(100) rutile tin dioxide surface, 11.9 Å film
functional: HSE06@PBE
theoretical Eg: 2.9 eV
experimental value: bulk SnO2 (rutile, P42/mnm): band gap 3.5 eV

(100) rutile rhodium dioxide surface, 8.9 Å film
functional: DFT-PBE
theoretical Eg: 0.0 eV